First-principles data

## HgCd3Te4 in P-43m, Fe on Cd's site
r²SCAN+rVV10 with HSE06 band edges results
E(+1/0) - E_VBM: 0.29 eV
E_CBM - E(+1/0): 0.83 eV

## antifluorite K2Te, Te vacancy
HSE06 results
remark: further charges may be stable
E(+2/+1) - E_VBM: 1.07 eV
E_CBM - E(+2/+1): 1.93 eV
E(+1/0) - E_VBM: 2.18 eV
E_CBM - E(+1/0): 0.81 eV

## SrO2 in No. 62, F at the O position, direct coordinates 0.37 0.25 0.57, Wyckoff symbol 4c
HSE06 results
remark: further charges may be stable
E(0/-1) - E_VBM: 0.81 eV
E_CBM - E(0/-1): 3.44 eV

## c-In2O3, complex of Ti at the In position and interstitial O
r2SCAN results
E(+2/+1) - E_VBM: -0.18 eV
E(+1/-1) - E_VBM: 1.39 eV

## OsSbSe in No. 14, O at the Se position
HSE06 results
E(+2/+1) - E_VBM: 0.08 eV
E_CBM - E(+2/+1): 1.71 eV
E(+1/0) - E_VBM: 0.30 eV
E_CBM - E(+1/0): 1.49 eV
E(0/-2) - E_VBM: 1.29 eV
E_CBM - E(0/-2): 0.50 eV

## BeCdSi2P4 in No. 82, Cd vacancy
r²SCAN with HSE06 band edges results
E(-1/-2) - E_VBM: 0.91 eV
E_CBM - E(-1/-2): 1.14 eV

## CaAlO(BO3) in No. 37, Li at the Ca position
HSE06 results
remark: further charges may be stable
E(+1/0) - E_VBM: 1.16 eV
E_CBM - E(+1/0): 5.43 eV
E(0/-1) - E_VBM: 1.22 eV
E_CBM - E(0/-1): 5.37 eV

## ZnSiAsP in No. 9, Al at the Zn position
HSE06 results
E(+1/0) - E_VBM: 1.77 eV
E_CBM - E(+1/0): 0.04 eV

## cubic diamond (C), C vacancy
r2SCAN results
E(+2/+1) - E_VBM: -0.13 eV
E(+1/0) - E_VBM: 0.38 eV
E(0/-1) - E_VBM: 1.79 eV
E(-1/-2) - E_VBM: 4.21 eV

## BaNbSbO6 in P-31c, Eu on Ba's site
r²SCAN with HSE06 band edges results
E(+1/0) - E_VBM: 2.53 eV
E_CBM - E(+1/0): 1.68 eV

## Bi2Ge3O9 in P63/m, Sb on Ge's site
DD-RSH-CAM results
E(+1/-1) - E_VBM: 3.60 eV
E_CBM - E(+1/-1): 2.31 eV

## α-Al2O3 in No. 167, B at the Al position
HSE06 results
remark: further charges may be stable
E(+3/+2) - E_VBM: 0.22 eV
E_CBM - E(+3/+2): 7.88 eV
E(+2/+1) - E_VBM: 0.32 eV
E_CBM - E(+2/+1): 7.78 eV
E(+1/0) - E_VBM: 0.96 eV
E_CBM - E(+1/0): 7.14 eV